Simulation summary

Within r²SCAN+rVV10, a top Ga atom (originally bonded to 6 F) carrying 2 Br (the surface has 2 F fewer) on GaF3 (01-12) facet at its site of sixfold coordination (2.01 nm² cell) (remark: a state may be metastable) is found to have a Bader charge of the Ga atom of 1.97 e, a total Bader charge of the ligands of -0.84 e, an outward displacement of the Ga atom of -0.01 Å, a length of the Ga atom's shortest bond to the surface of 1.88 Å and a number of the Ga atom's remaining bonds to the surface of 4.
A top Ga atom (originally bonded to 3 N and 2 Cl) carrying 1 OH (the surface has 1 Cl fewer) on (0001) surface of GaN with an Cl : top-Ga ratio of 3 : 4 (1.05 nm² cell) was studied in r²SCAN+rVV10 (remark: the polar slab has an unscreened field), where its Bader charge of the Ga atom equals 1.75 e, its total Bader charge of the ligands equals -0.65 e, its outward displacement of the Ga atom equals 0.02 Å, its length of the Ga atom's shortest bond to the surface equals 1.96 Å and its number of the Ga atom's remaining bonds to the surface equals 4.